Simulation summary

strontium peroxide, (100) slab, slab thickness of about 10 Å by HSE06 → calculated energy band gap 4.0 eV